Simulation summary

## Fe13Ti7O30 (P1)
r2SCAN+U shifted to the HSE06 gap results
long-wavelength index of refraction: 2.42
electronic part of the relative permittivity (εel): 5.88
optical constant n at 589 nm: 2.56
Δn(λ → ∞): 0.153
589 nm birefringence: 0.161
direct absorption edge (α = 1 μm⁻¹): 1.61 eV

## orthorhombic KLiWO4·H2O (Pbca)
r2SCAN shifted to the HSE06 gap results
long-wavelength index of refraction: 1.69
electronic part of the relative permittivity (εel): 2.86
optical constant n at 589 nm: 1.71
Δn(λ → ∞): 0.034
589 nm birefringence: 0.035
νd: 44

## monoclinic ScLa2K3S6 (C2/m)
r2SCAN+rVV10 shifted to the HSE06 gap results
long-wavelength index of refraction: 2.18
electronic part of the relative permittivity (εel): 4.74
optical constant n at 589 nm: 2.29
Δn(λ → ∞): 0.123
589 nm birefringence: 0.157
νd: 13

## BaPaTaO6 (P-31c)
r2SCAN shifted to the HSE06 gap+SOC results
long-wavelength index of refraction: 1.89
electronic part of the relative permittivity (εel): 3.59
optical constant n at 589 nm: 1.93
Δn(λ → ∞): 0.130
589 nm birefringence: 0.142
νd: 39